## Li4Ba2Ca2SbAs3 [Cm, monoclinic]
GGA-PBEsol results
remark: doubtful: it relaxed to a cell whose proportions differ from the given one's by over 8%
directional harmonic mean hole mass ⟨1/m_h*⟩⁻¹: 0.174 m_0
G_VRH: 31.46 GPa
Young's modulus (Voigt–Reuss–Hill average): 75.22 GPa
highest zone-center phonon frequency of the computed cell: 416.5 cm-1
mixing energy relative to Li2BaCaAs2 and Li2BaCaSb2 in the P-3m1 structure: 10.38 meV/atom
Poisson's ratio from the Hill-averaged bulk and shear moduli: 0.195

## LiCuAl2Te4 [I-4, tetragonal]
evGW@r²SCAN results
computed direct gap E_g,dir: 2.817 eV

## MgHgZn2Te4 [I-4, tetragonal]
GGA-PBEsol results
volume per atom: 30.7 Å3/atom

## CaMg2P2O8 [P-3, trigonal]
DD-RSH-CAM results
computed direct gap E_g,dir: 9.811 eV